Simulation summary

Q: What does r2SCAN ΔSCF on r2SCAN+rVV10 geometries give for a Si atom (in Cl4Si2; bonded to 2 Cl and Si, and to N of the surface; one of 2 alike) of reacted Si2Cl6 (split into Cl4Si2 (on Al and N) and 2 × Cl (on Al)) on pristine AlN (10-10) facet (adsorbed at a surface density of 1.08 × 10¹⁴ per cm²) (remark: not checked against measurements; other products may be lower)?
A: The Si 2p3/2 XPS chemical shift referenced to the Si atom bonded to Si and 3 Cl in the free Si2Cl6 molecule is -1.65 eV, the initial-state contribution to the Si 2p3/2 core-level shift relative to Si bonded to 3 Cl and Si in gas-phase Si2Cl6 is -0.38 eV and the final-state contribution to the Si 2p3/2 core-level shift relative to Si bonded to 3 Cl and Si in gas-phase Si2Cl6 is -1.27 eV.